{"compound": "m-HfO2", "system": "tungsten–sulfur complex (WHf–SO), charge 0, spin 1, on the O site with 3 Hf at a mean 2.08 Å, about C1 symmetry, nucleus: Hf with 7 O at 2.04 to 2.26 Å, 3.35 Å from the atom with the most spin", "method": "DD-PBE0 on HSE06 geometries", "remark": "hardly checked against measurements for such a metal; the isotropic part lacks core polarization", "Hf-177 isotropic HFCC [MHz]": 5.69, "¹⁷⁷Hf dipolar HFC A_dip (A∥ = A_iso + 2A_dip) [MHz]": 0.24}